First-principles data

Within transition-state theory on rev-vdW-DF2//r2SCAN+rVV10, bis(ethylcyclopentadienyl)ruthenium adsorbed on a full inhibitor layer of imidazole (bound by imidazole → C3H3N2* + ½ H2; 4.4 per nm²) on bare Ru(0001) (1.57 nm² cell, gas at 10 Pa) (remark: not checked against measurements; with estimated vibrations) is found to have a log10 θeq of the intact molecule at 250 °C, neglecting reactions of -9.6.
Within r2SCAN+rVV10, the reaction MoCl5 → MoCl4* + Cl* at a full inhibitor layer of butylsilane (bound by SiH3(nBu) → SiC4H11* + ½ H2; 4.7 per nm²) on clean (110) surface of tungsten (lateral cell area: 1.48 nm²) (remark: not checked against measurements; other bonds change too; the inhibitors move aside, over an unknown barrier; the top is only an upper limit; the top may be a constrained point on the way into the layer) is found to have a transition-state destabilization by the inhibitor (positive if raised), inhibited minus uninhibited surface at their respective best sites of 6.45 eV.
The reaction C5H5N* + H2O → C5H5NO + 2 H* at a full inhibitor layer of pyridine (bound by pyridine → C5H4N* + H*; 2.0 per nm²) on amorphous MoO₃ with 4.1 OH/nm² (model of the native oxide on Mo) (lateral cell area: 1.46 nm²) was studied in optB88-vdW//r2SCAN+rVV10 (remark: r2SCAN+rVV10 missed its lab check on layers' densities and losses; its electronic state is in doubt; one patch of a glass that a learned potential made), where its overall reaction energy, separated reactants to separated products equals 0.92 eV.
The reaction O-H* + LaCp3 → O-La(C5H5)2* + CpH (LaCp3 = tris(cyclopentadienyl)lanthanum) at a full inhibitor layer of aniline (bound by aniline + OH* → C6H6N* + H2O; 4.2 per nm²), less one molecule per cell, on a-HfO₂ (6.7 OH/nm²) (lateral cell area: 1.19 nm²) was studied in r2SCAN+rVV10 (remark: not checked against measurements; a surface atom is drawn up, over an unknown barrier; one patch of a glass that a learned potential made), where its ΔE_rxn (separated reactants → adsorbed products) equals 0.60 eV and its overall reaction energy, separated reactants to separated products equals 0.42 eV.
Within transition-state theory on optB88-vdW//r2SCAN+rVV10, MoO2Cl2 adsorbed on a full inhibitor layer of aniline (bound by aniline → C6H6N* + ½ H2; 3.0 per nm²), less one molecule per cell, on bare Rh(111) (0.99 nm² cell) (remark: not checked against measurements; its electronic state is in doubt; r2SCAN+rVV10's magnetism here may be an artefact; with estimated vibrations) is found to have an Arrhenius E_des for intact molecular desorption at 400 °C of 2.21 eV, a log10 of the molecular desorption rate constant in s⁻¹ at 250 °C of -4.2, a log10 of the molecular desorption rate constant in s⁻¹ at 400 °C of 0.5 and a log10 of the molecular desorption rate constant in s⁻¹ at 550 °C of 3.5.
Within r2SCAN+rVV10, H2 adsorbed on a full inhibitor layer of benzenethiol (bound by PhSH → C6H5S* + ½ H2; 2.8 per nm²) on clean TiN(100) (lateral cell area: 1.78 nm²) is found to have a d_min(H_molecule–Ti_surface) of 2.14 angstrom and a Bader net charge of the adsorbate of -0.02 e.
Within transition-state theory on r2SCAN+rVV10, the reaction [C2H5S2]* + Ru(tmm)(CO)3 → [C2H5S2]Ru(tmm)(CO)2* + CO (Ru(tmm)(CO)3 = tricarbonyl(trimethylenemethane)ruthenium) at a full inhibitor layer of 1,2-ethanedithiol (bound by ethanedithiol + NH2* → C2H5S2* + NH3; 3.4 per nm²) on NH₂/NH-terminated amorphous Si₃N₄ (4.3 NH₂/nm², 4.3 NH/nm²) (supercell area 1.16 nm², p_gas = 10 Pa) (remark: not checked against measurements; an unconfirmed saddle; its edge-sharing tetrahedra may be unusually reactive; one patch of a glass that a learned potential made; the reference layer relaxed to a lower form; the slab has a lower form; with estimated vibrations) is found to have a log10(k_−1/s⁻¹) for the reverse step at 250 °C of 3.2 and a base-10 logarithm of the reactive sticking coefficient, 250 °C of -16.2.
The reaction MoCl5 → MoCl4* + Cl* at a full inhibitor layer of acetic acid (bound by AcOH + OH* → C2H3O2* + H2O; 3.4 per nm²), less one molecule per cell, on amorphous WO3 with 4.1 OH per nm² (a model of tungsten's native oxide) (1.46 nm² cell) was studied in optB88-vdW//r2SCAN+rVV10 (remark: not checked against measurements; a higher saddle may lie on the way; an unconfirmed saddle; one patch of a glass that a learned potential made), where its ΔE‡ relative to the separated reactants equals -0.68 eV, its Ea from the adsorbed state equals 0.47 eV and its transition-state destabilization by the inhibitor (positive if raised), inhibited minus uninhibited surface at their respective best sites equals 0.14 eV.
The reaction HfCp(NMe2)3 → C11H22HfN3* + H* (by C-H scission; HfCp(NMe2)3 = (cyclopentadienyl)tris(dimethylamido)hafnium) on clean (100) surface of copper (lateral cell area: 1.01 nm²) was studied in r2SCAN+rVV10 (remark: this method missed its lab check on barriers; crowded by its periodic images), where its ΔE‡ relative to the separated reactants equals -0.69 eV.
Within r2SCAN+rVV10, AlCl3 adsorbed on a full inhibitor layer of (dimethylamino)trimethylsilane (bound by SiMe3(NMe2) → SiC5H14N* + ½ H2; 2.0 per nm²), less one molecule per cell, on clean (110) surface of molybdenum (lateral cell area: 1.54 nm²) (remark: not checked against measurements) is found to have an energy of molecular adsorption, with negative values meaning bound of -3.14 eV.
Within transition-state theory on optB88-vdW//r2SCAN+rVV10, bis(ethylcyclopentadienyl)ruthenium adsorbed on a full inhibitor layer of aniline (bound by aniline → C6H6N* + H*; 1.4 per nm²), less one molecule per cell, on dried amorphous SiO2, with strained, exposed Si and 1.4 free OH per nm² (1.45 nm² cell, gas at 10 Pa) (remark: not checked against measurements; crowded by its periodic images; one patch of a glass that a learned potential made; the slab has a lower form; with estimated vibrations) is found to have a log10 θeq of the intact molecule at 250 °C, neglecting reactions of -1.8.
The reaction Si-H* + MoO2(acac)2 → Si-MoO2(acac)* + Hacac (MoO2(acac)2 = bis(acetylacetonato)dioxomolybdenum) on H/Si(100)-(2×1) at one H per dimer atom (supercell area 2.36 nm², p_gas = 10 Pa) was studied in transition-state theory on r2SCAN+rVV10 (remark: this method missed its lab check on sticking probabilities; with estimated vibrations), where its log10 A (s⁻¹), reaction from the adsorbed state, 250 °C equals 11.5 and its log10 of the forward rate constant from the adsorbed state (s⁻¹) at 250 °C equals -8.3.